Simulation summary

crystal & space group & case & method & result \\
\hline
SrLaCoH6 & F-43m & neutral La vacancy, 36-atom cell & rev-vdW-DF2 & mean density of states in a window of roughly ±0.4 eV centred on EF 0.308 states/eV per atom; maximum local spin moment 0.000 μB \\
Sr2HfAlO6 & Fm-3m & - & DFT-PBEsol & mean density of states in a window of roughly ±0.4 eV centred on EF 0.519 states/eV per atom \\